{"formula": "Ba2MnSe4 (barium manganese selenide)", "sg": "Pnma, no. 62", "xc": "r2SCAN+rVV10", "local magnetic moment on Mn [μ_B]": 3.14}
{"formula": "FeNi5Pd12", "sg": "Cmmm", "xc": "r2SCAN", "local magnetic moment on Fe [μ_B]": 3.49}
{"formula": "Fe-Ni-Ru compound Fe4Ni15Ru", "sg": "P4/mmm, no. 123", "xc": "r2SCAN", "local magnetic moment on Ru [μ_B]": 1.69}
{"formula": "Sc-Co-Sn compound ScCo4Sn6", "sg": "I-42m, no. 121", "xc": "r2SCAN", "local magnetic moment on Sc [μ_B]": 0.12, "local magnetic moment on Co [μ_B]": 0.38}
{"formula": "CaPu3Br8 (calcium plutonium bromide)", "sg": "R-3m, no. 166", "xc": "r2SCAN+rVV10", "local magnetic moment on Pu [μ_B]": 5.48}
{"formula": "MnNi6Sb", "sg": "P-6m2", "xc": "r2SCAN", "local magnetic moment on Mn [μ_B]": 3.79}
{"formula": "RbMgUTe3", "sg": "P21/m", "xc": "r2SCAN+rVV10", "local magnetic moment on U [μ_B]": 2.80}
{"formula": "Cs2NaV3F12 (cesium sodium vanadium fluoride)", "sg": "R-3, no. 148", "xc": "r2SCAN+U", "local magnetic moment on V [μ_B]": 1.51}
{"formula": "Gd2YN3", "sg": "P-3m1", "xc": "r2SCAN", "local magnetic moment on Gd [μ_B]": 6.92}
{"formula": "CeTiO3Br", "sg": "C2/m", "xc": "r2SCAN+U", "local magnetic moment on Ce [μ_B]": 0.92}
{"formula": "RaMnF6 (radium manganese fluoride)", "sg": "R-3m, no. 166", "xc": "r2SCAN+U", "local magnetic moment on Mn [μ_B]": 2.50}
{"formula": "Gd-Ir-Cu compound Gd2Ir2Cu", "sg": "Immm, no. 71", "xc": "r2SCAN", "local magnetic moment on Gd [μ_B]": 7.06, "local magnetic moment on Ir [μ_B]": -0.10}
{"formula": "Fe-Co-Ni compound Fe8Co2Ni", "sg": "C2/m, no. 12", "xc": "r2SCAN", "local magnetic moment on Co [μ_B]": 1.98, "local magnetic moment on Ni [μ_B]": 1.05}
{"formula": "Mg2MnAl3S8 (magnesium manganese aluminum sulfide)", "sg": "R-3m, no. 166", "xc": "r2SCAN", "local magnetic moment on Mn [μ_B]": 3.82}
{"formula": "V-Mo-Rh compound V2MoRh", "sg": "Cmcm, no. 63", "xc": "r2SCAN", "local magnetic moment on V [μ_B]": 0.57, "local magnetic moment on Mo [μ_B]": -0.32, "local magnetic moment on Rh [μ_B]": 0.08}
{"formula": "AgBr8H2Pu", "sg": "P-1, no. 2", "xc": "r2SCAN+rVV10", "local magnetic moment on Ag [μ_B]": -0.27, "local magnetic moment on Pu [μ_B]": 4.01}
{"formula": "KPS5V", "sg": "C2/m, no. 12", "xc": "r2SCAN+rVV10", "local magnetic moment on V [μ_B]": 1.04}
{"formula": "Am6MnS14Si2", "sg": "P3, no. 143", "xc": "r2SCAN", "local magnetic moment on Mn [μ_B]": 3.76}
{"formula": "RbCuIrBr6 (rubidium copper iridium bromide)", "sg": "C2, no. 5", "xc": "r2SCAN+rVV10", "local magnetic moment on Cu [μ_B]": 0.48, "local magnetic moment on Ir [μ_B]": 0.09}
{"formula": "Gd2Re3B6 (gadolinium rhenium boride)", "sg": "C2/c, no. 15", "xc": "r2SCAN", "local magnetic moment on Gd [μ_B]": 6.98}
{"formula": "TiCr5Ga2", "sg": "P-4m2", "xc": "r2SCAN", "local magnetic moment on Ti [μ_B]": -0.78, "local magnetic moment on Ga [μ_B]": -0.04}
{"formula": "C2LiN4Yb", "sg": "Pbcn, no. 60", "xc": "r2SCAN", "local magnetic moment on Yb [μ_B]": 0.84}
{"formula": "NaMgTiCl6", "sg": "C2/c", "xc": "r2SCAN+U", "local magnetic moment on Ti [μ_B]": 0.84}
{"formula": "EuO8P2Ti", "sg": "C2, no. 5", "xc": "r2SCAN", "local magnetic moment on Eu [μ_B]": 6.54, "local magnetic moment on Ti [μ_B]": 0.23}
{"formula": "sinkankasite (MnAl(HPO4)2(OH)·6H2O)", "xc": "r2SCAN+U+rVV10", "local magnetic moment on Mn [μ_B]": 4.25}
{"formula": "PuAm6O12 (plutonium americium oxide)", "sg": "R-3, no. 148", "xc": "r2SCAN", "local magnetic moment on Pu [μ_B]": 3.21, "local magnetic moment on Am [μ_B]": 5.20}
{"formula": "bixbyite-type diytterbium trisulfide", "xc": "r2SCAN+rVV10", "local magnetic moment on S [μ_B]": 0.07}
{"formula": "Ba2LaIrO6 (barium lanthanum iridium oxide)", "sg": "Fm-3m, no. 225", "xc": "r2SCAN", "local magnetic moment on Ir [μ_B]": 0.87, "local magnetic moment on O [μ_B]": 0.11}
{"formula": "Rb2KThF8 (rubidium potassium thorium fluoride)", "sg": "I-4m2, no. 119", "xc": "r2SCAN", "local magnetic moment on F [μ_B]": 0.13}
{"formula": "FeNiRh4In2", "sg": "P4/mmm", "xc": "r2SCAN", "local magnetic moment on Fe [μ_B]": 3.49, "local magnetic moment on Ni [μ_B]": 1.05, "local magnetic moment on Rh [μ_B]": 0.54}
{"formula": "SrCa2CuF8 (strontium calcium copper fluoride)", "sg": "P-1, no. 2", "xc": "r2SCAN", "local magnetic moment on Cu [μ_B]": 0.76}
{"formula": "Ti-Mn-Pt-Ga compound TiMnPt2Ga2", "sg": "P-3m1, no. 164", "xc": "r2SCAN", "local magnetic moment on Ti [μ_B]": -0.87, "local magnetic moment on Mn [μ_B]": 3.81, "local magnetic moment on Pt [μ_B]": 0.04, "local magnetic moment on Ga [μ_B]": -0.04}